Computed values

Compound & Functional & Remark & κAF at 100 K [W m⁻¹ K⁻¹] & κAF at 150 K [W m⁻¹ K⁻¹] & κAF at 200 K [W m⁻¹ K⁻¹] & κAF at 250 K [W m⁻¹ K⁻¹] & κAF at 400 K [W m⁻¹ K⁻¹] & κAF at 500 K [W m⁻¹ K⁻¹] \\
\hline
amorphous In54Sn25Zn21 oxide & r2SCAN+rVV10 & a learned potential made the glass; this method failed its lab check; its conductivities tend to be low & 0.445 & 0.587 & 0.686 & 0.753 & 0.855 & 0.885 \\